Computed values

When the (010) surface of MgAuBiTe3 (P21/m) (8.8 Å film) is calculated with HSE06, the computed band gap is 1.57 eV. We ran HSE06 on the (001) surface of orthorhombic CaZrO3 (Pnma) (8.3 Å film) and found that its computed band gap is 5.28 eV. We ran SG4 on BiScZrLa₂Sb (Imm2, #44) and found that its computed band gap is 0.00 eV. We ran AM05 on Ni₃Si₄ (nickel silicide) (C2/m, #12) and found that its computed band gap is 0.00 eV. We ran HSE06 on ordered Hg₀.₆Zn₀.₄S (Cm, #8) and found that its computed band gap is 1.29 eV. When a (100)-oriented film of Ti-Fe-Pt compound TiFePt₂ (film thickness ca. 8 Å, Miller indices {110} in the underlying tetragonal lattice, Ni substitution at the outermost Fe positions) is calculated with r2SCAN (remark: doubtful), the computed band gap is 0.00 eV. We ran HSE06 on SnGe3Pb5C (R3m) and found that its computed band gap is 0.00 eV. We ran HSE06 on the (10-10) surface of Sc3Pd2Al3Si (P-62m) (6.1 Å film) and found that its computed band gap is 0.00 eV.